Calculated properties

[AMSET (on r2SCAN's bands)] LiLa(CN2)2 [P2_1/m, #11]: mobility of electrons in the photodiode = 2.4 cm²/(V s), mobility of holes in the photodiode = 9.7 cm²/(V s)
[AMSET (on HSE06's bands)] Tl2CeCu2Se4 [C2/m, #12], wavelength: 850, thickness: 1500, diameter: 30, bias: 3, gap: HSE06, bands: hse06: mobility of electrons in the photodiode = 0.3 cm²/(V s), mobility of holes in the photodiode = 4.7 cm²/(V s)
[AMSET (on r2SCAN's bands)] Ba3OTe2 [P4/nmm, #129], wavelength: 248, thickness: 2000, diameter: 80, bias: 5, gap: HSE06, bands: semilocal: mobility of electrons in the photodiode = 16.2 cm²/(V s), mobility of holes in the photodiode = 1.0 cm²/(V s)
[AMSET (on HSE06's bands)] GaSb3Se6 [P21/m]: mobility of electrons in the photodiode = 69.5 cm²/(V s), mobility of holes in the photodiode = 22.2 cm²/(V s)
[AMSET (on r2SCAN's bands)] SrSCl [Cmce, #64], wavelength: 355, thickness: 2000, diameter: 50, bias: 3, gap: HSE06, bands: semilocal: mobility of electrons in the photodiode = 4.9 cm²/(V s), mobility of holes in the photodiode = 5.1 cm²/(V s)
[AMSET (on HSE06's bands)] ZrSnTe4 [Cmc2_1, #36], wavelength: 620, thickness: 100, diameter: 5, bias: 1.2, gap: HSE06, bands: hse06: mobility of electrons in the photodiode = 123.1 cm²/(V s), mobility of holes in the photodiode = 156.6 cm²/(V s)
[AMSET (on HSE06's bands)] ilmenite-type TlSbO3 [R-3, #148]: mobility of electrons in the photodiode = 4.8 cm²/(V s), mobility of holes in the photodiode = 13.5 cm²/(V s)
[AMSET (on r2SCAN's bands)] In6S7 [P2_1/m, #11]: mobility of electrons in the photodiode = 31.1 cm²/(V s), mobility of holes in the photodiode = 26.1 cm²/(V s)
[AMSET (on r2SCAN's bands)] CsPaO3 [Pm-3m]: mobility of electrons in the photodiode = 2.0 cm²/(V s), mobility of holes in the photodiode = 64.1 cm²/(V s)
[AMSET (on r2SCAN's bands)] Sm2Ge2O7 [C2/m], wavelength: 193, thickness: 2000, diameter: 50, bias: 4.5, gap: HSE06, bands: semilocal, shift: -1.5 (remark: with an input set by hand): mobility of electrons in the photodiode = 24.8 cm²/(V s), mobility of holes in the photodiode = 1.2 cm²/(V s)
[AMSET (on r2SCAN's bands)] BaSiO3 [P2_12_12_1, #19], wavelength: 184, thickness: 2000, diameter: 50, bias: 3, gap: HSE06, bands: semilocal: mobility of electrons in the photodiode = 14.9 cm²/(V s), mobility of holes in the photodiode = 0.4 cm²/(V s)
[AMSET (on r2SCAN's bands)] AlVO4 [P-1, #2]: mobility of electrons in the photodiode = 1.2 cm²/(V s), mobility of holes in the photodiode = 6.8 cm²/(V s)
[AMSET (on HSE06's bands)] ZrSn2Se4 [Pbam, #55]: mobility of electrons in the photodiode = 18.5 cm²/(V s), mobility of holes in the photodiode = 31.2 cm²/(V s)
[a device simulation on DFT inputs] ilmenite-type MgSnO3, wavelength: 213, thickness: 1200, diameter: 40, bias: 3, gap: HSE06, bands: semilocal, electron mobility: 85 (remark: with an input set by hand): mobility of electrons in the photodiode = 85.0 cm²/(V s)
[AMSET (on r2SCAN's bands)] SbSiSe [Pnna, #52]: mobility of electrons in the photodiode = 15.2 cm²/(V s), mobility of holes in the photodiode = 12.5 cm²/(V s)
[AMSET (on HSE06's bands)] AgCuCdSnS4 [I-4, #82], wavelength: 850, thickness: 800, diameter: 10, bias: 2.8, gap: HSE06, bands: hse06, hole mobility: 16 (remark: with an input set by hand): mobility of electrons in the photodiode = 523.8 cm²/(V s)
[AMSET (on r2SCAN's bands)] pyrochlore Y2Ge2O7: mobility of electrons in the photodiode = 147.5 cm²/(V s), mobility of holes in the photodiode = 10.5 cm²/(V s)
[AMSET (on r2SCAN's bands)] PbBi2Se4 [R-3m, #166]: mobility of electrons in the photodiode = 491.9 cm²/(V s), mobility of holes in the photodiode = 134.1 cm²/(V s)
[AMSET (on r2SCAN's bands)] Cs2Na2B10O17 [C2/c, #15]: mobility of electrons in the photodiode = 8.7 cm²/(V s), mobility of holes in the photodiode = 0.5 cm²/(V s)
[AMSET (on r2SCAN's bands)] ZrSi2O6 [C2/c], wavelength: 248, thickness: 2000, diameter: 50, bias: 3, gap: HSE06, bands: semilocal, hole mobility: 70 (remark: with an input set by hand): mobility of electrons in the photodiode = 2.3 cm²/(V s)
[AMSET (on r2SCAN's bands)] MgB2C2 [Pnnm, #58]: mobility of electrons in the photodiode = 156.0 cm²/(V s), mobility of holes in the photodiode = 112.3 cm²/(V s)
[AMSET (on r2SCAN's bands)] Zn2TeO5 [C2/c]: mobility of electrons in the photodiode = 99.9 cm²/(V s), mobility of holes in the photodiode = 3.0 cm²/(V s)
[AMSET (on r2SCAN's bands)] Mg3SeS2 [Cc, #9]: mobility of electrons in the photodiode = 167.6 cm²/(V s), mobility of holes in the photodiode = 6.2 cm²/(V s)
[AMSET (on r2SCAN's bands)] YAlO3 [Pnma, #62]: mobility of electrons in the photodiode = 13.3 cm²/(V s), mobility of holes in the photodiode = 8.5 cm²/(V s)